Computed values

With PBEsol, we obtain for orthorhombic UTi(106) in Pmma a work function of 4.00 eV.
Calculations on tetragonal MoFe$_{3}$Al$_{6}$Si$_{2}$(111) in P4/mmm with r²SCAN yield a work function of 4.46 eV.
Calculations on Heusler Co$_{2}$TiSn(331) in Fm$\bar{3}$m with PBEsol yield a work function of 3.94 eV.
Calculations on tetragonal Li$_{8}$Au(101) in I4/mmm with r²SCAN yield a work function of 2.96 eV.
With r²SCAN, we obtain for rhombohedral AgNiO$_{3}$(01$\bar{1}$2) in R$\bar{3}$ a work function of 6.04 eV.
Calculations on tetragonal MnCu$_{2}$(111) in P4/nmm with r²SCAN yield a work function of 4.31 eV.
Calculations on the (101) surface of VMn4B3 in I4/mcm with r²SCAN yield a work function of 4.43 eV.